Compound & Space group & System & Method & Remark & Result \\
\hline
monoclinic Pt4Ag & C2/m & (110) slab, 7.8 Å film & r²SCAN & - & density of states N(E) averaged over approximately EF ± 0.2 eV 1.443 states/eV per atom \\
clinopyroxene MgGeO3 & C2/c & P substituting for O (site 2 of 3), 1 in 24 & SCAN & doubtful: it includes the strain energy of another functional's geometry & substitutional energy 6.9 eV \\